compound, symmetry, system, method, remark, calculated widest gap near the Fermi level [eV]
cubic RhTlFr₂F₆, Fm3̄m, "Mg(Tl), 1/4 substitution", hybrid DFT (HSE06), doubtful, 1.508
tetragonal AuK₅O₂Te, P4/mmm, "Pt(Au), 1/4 substitution", EV93, doubtful, 0.675